Simulation summary

| compound | symmetry | system | experiment | method | remark | result |
|---|---|---|---|---|---|---|
| ordered In0.75Al0.25Sb0.125As0.875 | Amm2 | - | - | MACE-MPA-0 (machine-learned potential) | - | Hill shear modulus 22.49 GPa; Hill-averaged Young's modulus 59.25 GPa; frequency of the highest optical mode at Γ in the computed cell 325.8 1/cm; energy of mixing ΔE_mix (reference states: In3AlSb4 and In3AlAs4, both in space group Pmm2) 7.290 meV atom⁻¹; Poisson's ratio (Hill) 0.317; estimated Vickers hardness (empirical correlation) 3.395 GPa |
| antifluorite potassium sulphide(111) surface | - | 8.6 Å film | - | r2SCAN | - | surface energy γ 0.2 J/m² |
| tetragonal PTO | - | - | - | LDA | - | calculated bandgap energy 1.8 eV |
| Cd2HgS3 | Imm2 | Al dopant on a Cd site, under -0.75% of biaxial strain in the (001) plane, 1 in 10 | - | r2SCAN | doubtful: it includes the strain energy of another functional's geometry | substitutional energy -0.5 eV |
| InAlO3 | Cm | - | - | MACE-MPA-0 (machine-learned potential) | - | volume per atom 12 Å3/atom |
| CoPdGe2 | Pmn21 | (100) surface, 8.5 Å film | - | PBE | doubtful: it includes the strain energy of another functional's geometry | surface energy γ 1.4 J/m² |
| rutile VO2 | P42/mnm | - | formation enthalpy -713 kJ/mol (tetragonal) | LDA | doubtful: it includes the strain energy of another functional's geometry | enthalpy of formation -2.8 eV atom⁻¹ |
| wurtzite zinc(II) selenide(11-20) surface | P6_3mc | 8.1 Å film | bulk ZnSe (wurtzite, P63mc): band gap 2.8 eV | r2SCAN+D4 | - | calculated bandgap energy 2.7 eV |
| Ge3Sn | P-4m2 | neutral Ge vacancy (next to 4 Ge), 32-atom cell, Sn-rich | - | r2SCAN | doubtful: it includes the strain energy of another functional's geometry | E_f 3.2 eV |
| Pb3GeSi3C5 | P3m1 | neutral Si vacancy defect (site 3 of 3), 36-atom cell, from the pure elements | - | PBEsol | doubtful: it includes the strain energy of another functional's geometry | E_f 1.0 eV |
| BaCa2PbO | P4/mmm | - | - | SevenNet-l3i5 (machine-learned potential) | doubtful: the cell and its end members may not have kept one structure | energy of mixing ΔE_mix (reference states: Ba3PbO and Ca3PbO, both in space group Pm-3m) 97.22 meV atom⁻¹ |
| AlIn2GaAs2Sb2 | Pmm2 | neutral Al-on-In antisite, 32-atom cell, from the pure elements | - | PBEsol | - | E_f -0.2 eV |